Computed values

H-decorated O vacancy near the interface of amorphous HfO2 on amorphous Al2O3, 0.9 Å into the a-Al2O3 from interface 1 by HSE06 (remark: one site in one model; a metastable level; includes a wider rearrangement of the stack; this method missed its lab check) → defect level (0/-1) above E_V of a-HfO2 3.98 eV
interstitial H near the interface of amorphous HfO2 on amorphous SiO2, 4.0 Å into the amorphous HfO2 from interface 1, bonded to 1 O at charge +2, bonded to 3 Hf at charge -1 by HSE06 (remark: one site in one model; a metastable level; the glass itself may hold the carrier; the H stays a proton, with its electrons on the stack's own atoms; this method missed its lab check) → defect level (+1/0) above E_V of a-HfO2 5.50 eV, (+1/0) charge transition level below the CBM of amorphous HfO2 0.06 eV, defect level (+1/0) above E_V of a-SiO2 6.26 eV, (+1/0) charge transition level below the CBM of amorphous SiO2 1.21 eV